DFT results

According to r2SCAN on HSE06 geometries, the O vacancy paired with Al incorporated on the Zr sublattice in monoclinic ZrO2 (charge +2, spin 1/2, on the O site with 3 Zr at a mean 2.09 Å, about C1 symmetry, nucleus: Zr with 6 O at 2.02 to 2.22 Å, 2.15 Å from the atom with the most spin) (remark: the isotropic part lacks core polarization; in a test radical the isotropic part was over 25% off the all-electron value) has a Zr-91 spin-dipolar hyperfine constant A_dip (A∥ = A_iso + 2A_dip) of 0.52 MHz.